compound, system, theory, remark, "Hf 4f7/2 binding energy (referenced to the vacuum level of the adsorbate-free surface, calibrated to one measured line) [eV]"
hydroxylated m-HfO2(001) at a bridging OH coverage of 7.6 nm⁻², "surface Hf atom (bonded to 6 O, and to F of the adsorbate; 1.1 Å below the adsorbate-free surface's top heavy atom) beside intact adsorbed HF, areal coverage of 0.95 per square nanometer", r2SCAN ΔSCF on r2SCAN+rVV10 geometries, "its lab check passed, but had no case like this; its calibration, in a metal, may not carry over; at best metastable, as a reacted form is lower; less sure for a transition metal in a compound", 21.61